Crystal & Symmetry & System & Functional & Surface energy [J/m2] \\
\hline
(0 0 1)-oriented monoclinic Lu3Bi2O5Cl5 surface & P21/m, no. 11 & - & r²SCAN & 0.04 \\
(0 1 0)-oriented triclinic AgBi2TaTe2O10 surface & P-1, no. 2 & - & r²SCAN & 0.42 \\
Ti4ZnN2 & Cmcm & (001) surface & r²SCAN & 2.28 \\
(0 0 1)-oriented monoclinic Sr3SnSeS3 surface & Cm, no. 8 & - & r²SCAN & 0.36 \\